Q: What does r2SCAN give for hexagonal Ta4GaSiC2 in P-6m2, hexagonal?
A: The elastic stiffness C11 is 316 GPa, the elastic stiffness C12 is 133 GPa, the elastic stiffness C13 is 191 GPa, the elastic stiffness C33 is 326 GPa and the elastic stiffness C44 is 184 GPa.

Q: What does r2SCAN+rVV10 give for monoclinic C15H22O2 in C2, monoclinic?
A: The formation energy is -0.19 eV/atom.

Task: estimate the r2SCAN result for orthorhombic SrPtZn2Ga in Imm2, orthorhombic.
Answer: Fermi-level DOS projected onto Sr 4d orbitals (per eV per Sr atom) 0.42, Fermi-level DOS projected onto Pt 5d orbitals (per eV per Pt atom) 0.28, Fermi-level DOS projected onto Zn 3d orbitals (per eV per Zn atom) 0.010, Fermi-level DOS projected onto Ga 4s orbitals (per eV per Ga atom) 0.060 and Fermi-level DOS projected onto Ga 4p orbitals (per eV per Ga atom) 0.56

Task: estimate the r2SCAN+U result for monoclinic La2NiIrO6 in P21/c, monoclinic.
Answer: effective density of states in the valence band at 300 K 1.7e+20 per cm³, ΔE to next VB (same spin) 0.00 eV and energy spacing ΔE between the α- and β-spin valence-band tops 0.19 eV

Q: What does r2SCAN give for triclinic Sr2CaTi3O9 in P1, triclinic?
A: The formation energy is -3.44 eV/atom.

Q: What does r2SCAN+rVV10 give for orthorhombic TlLaHgTe3 in Cmcm, orthorhombic?
A: The formation energy is -0.94 eV/atom.

Task: estimate the r2SCAN result for monoclinic Ca3Ir2Ga4 in C2/m, monoclinic.
Answer: Fermi-level density of states 0.39 per eV per atom

Task: estimate the r2SCAN+rVV10 result for triclinic CuAlBrCl3 in P1, triclinic.
Answer: atomic volume 24.5 A^3/atom

Q: What does r2SCAN give for Ba2Ag3ZnGa4 in P-4m2?
A: The interband ε2 at 0.5 eV is 68, the interband ε2 at 0.75 eV is 35, the interband ε2 at 1 eV is 35, the interband ε2 at 1.25 eV is 30, the interband ε2 at 1.5 eV is 27 and the interband ε2 at 2 eV is 15.

Q: What does r2SCAN give for rhombohedral platinum monosilicide in R-3m, rhombohedral?
A: The ρλ figure of merit along the worst transport axis is 10.9 ×10⁻¹⁶ Ω m².

Q: What does r2SCAN give for Pd6Ga2Al in P42/mnm?
A: The electric field gradient Vzz at Ga is -2.48 ×10²¹ V/m², the (Vxx − Vyy)/Vzz at the Ga site is 0.29, the magnitude of the Ga quadrupole coupling constant is 10.2 MHz, the frequency of the uppermost Ga NQR line is 5.19 MHz, the electric field gradient Vzz at Al is 1.12 ×10²¹ V/m² and the (Vxx − Vyy)/Vzz at the Al site is 0.08.

Q: What does HSE06 give for Sr2Cu2US5 in C2/m?
A: The theoretical band gap is 1.67 eV.

Task: estimate the HSE06 result for Rb2SeI4 in I4/mmm.
Answer: theoretical direct band gap 2.42 eV, theoretical band gap with SOC 2.29 eV and theoretical min. direct gap (incl. SOC) 2.34 eV

Task: estimate the r2SCAN result for hexagonal LaNiPdGa in P-6m2, hexagonal.
Answer: interband ε2 at 0.5 eV 65, interband ε2 at 0.75 eV 36, interband ε2 at 1 eV 23, interband ε2 at 1.25 eV 13, interband ε2 at 1.5 eV 14 and interband ε2 at 2 eV 18

Task: estimate the r2SCAN result for hexagonal NiPt5 in P-62m, hexagonal.
Answer: density 19.3 g/cc

Q: What does HSE06 give for monoclinic PdGa2Br6Cl2 in C2/m, monoclinic?
A: The theoretical band gap is 2.80 eV.